First-principles data

When Gd2Mo4O15 (P-1, No. 2) is calculated with r²SCAN, the magnetization M is 0.00 μB per atom.

We ran r²SCAN on SrCa2Zn6 (P6/mmm, No. 191) (remark: metallic, and in good metals electrons carry most of the heat) and found that its bulk modulus divided by modulus of rigidity is 2.21, its longitudinal speed of sound is 3.90 km/s, its transverse acoustic velocity is 2.07 km/s, its average sound velocity is 2.31 km/s, its Debye temperature (Θ_D) is 243 K and its minimal lattice thermal conductivity (k_min) is 0.56 W/mK.

When SnTa2Te4 (P21/c) is calculated with r2SCAN+rVV10, the bulk elastic modulus is 38 GPa.

When Ba2Ag5CmS6 (C2/m, No. 12) is calculated with r²SCAN, the mean atoms-in-molecules (AIM) charge on Ag is 0.34 e, the mean atoms-in-molecules (AIM) charge on Ba is 1.49 e, the mean net Bader charge per curium atom is 1.84 e and the mean atoms-in-molecules (AIM) charge on S is -1.09 e.

When Nb2NiSe4S2 (C2/m) is calculated with r2SCAN+rVV10, the stiffness matrix element C46 is -5.3 GPa.

When Sr3Pd2Zn4 (C2/m) is calculated with r²SCAN, the bulk elastic modulus is 47 GPa.

We ran r²SCAN on Li6TlIrO6 (R-3m, No. 166) and found that its average volume of lithium atoms by Bader partitioning is 2.8 Å3, its average volume of thallium atoms by Bader partitioning is 24.2 Å3, its average volume of iridium atoms by Bader partitioning is 11.6 Å3 and its average volume of oxygen atoms by Bader partitioning is 14.4 Å3.

When TlUO3Cl (P2_1/m, No. 11) is calculated with r2SCAN shifted to the HSE06 gap + SOC, the photon energy at which the direct absorption coefficient reaches 1 μm⁻¹ is 3.12 eV, the calculated E_onset − E_g is 0.03 eV, the photon energy at which the direct absorption coefficient reaches 10 μm⁻¹ is 3.56 eV, the α_dir(589 nm) is 0.00 per μm and the ideal solar cell efficiency η (thickness L = 0.5 μm, direct absorption) is 3.0 %.

When Sc4Pt3Al16 (P4/mmm, No. 123) is calculated with r²SCAN, the E_f is -0.66 eV atom⁻¹.

When CaVNiAs2 (I-4m2, No. 119) is calculated with r²SCAN, the bulk elastic modulus is 72 GPa.

When CsAc2(IO6)(O2) (P2/m) is calculated with r²SCAN, the number of electrons in occupied 5p states per Cs atom is 5.9, the band center ε_5p − E_VBM of occupied Cs states is -7.26 eV, the number of electrons in occupied 6d states per Ac atom is 1.0, the band center ε_6d − E_VBM of occupied Ac states is -3.30 eV, the number of electrons in occupied 5f states per Ac atom is 0.4 and the band center ε_5f − E_VBM of occupied Ac states is -2.91 eV.

We ran r2SCAN+rVV10 on Zr5Te6 (P-3m1, No. 164) and found that its N(E_F) is 0.48 per eV per atom.

When SrPt2In (Pmma, No. 51) is calculated with r²SCAN, the lightness in the CIE L*a*b* color space is 79, the colour parameter a* is 3, the CIELAB b* (+ yellow, − blue) is 6 and the C*_ab is 6.

When Ag6Br5F (P3m1, No. 156) is calculated with r2SCAN+rVV10 shifted to the HSE06 gap, the calculated E_onset − E_g is 0.55 eV, the photon energy at which the direct absorption coefficient reaches 10 μm⁻¹ is 3.95 eV, the α_dir(589 nm) is 0.37 per μm and the ideal solar cell efficiency η (thickness L = 0.5 μm, direct absorption) is 16.0 %.

When LaRhBi2 (P4/nmm) is calculated with r2SCAN+rVV10, the Rh spin moment magnitude (with SOC) is 0.46 μ_B and the total m_s (with SOC) is 0.51 μB per formula unit.

We ran r2SCAN+rVV10 on KCl2 (C2/m) and found that its volume is 31.0 Å³/atom.